Calculated properties

r2SCAN gives Hf2IrAl3 (No. 166) a DOS near EF (about ±0.2 eV) of 0.522 states/eV per atom, a direction-averaged Drude plasma frequency of 4.109 eV, an unscreened plasma energy in the basal plane of 3.938 eV, a bare c-axis plasma frequency ωp,c of 4.433 eV, a (ρλ)_avg over directions of 14.55 10⁻¹⁶ Ω m² and a (ρλ)_ab of 15.55 10⁻¹⁶ Ω m².
r2SCAN gives TlHSiF6 (No. 1) (remark: doubtful: it includes the strain energy of another functional's geometry) a formation energy per atom of -2.71 eV/atom.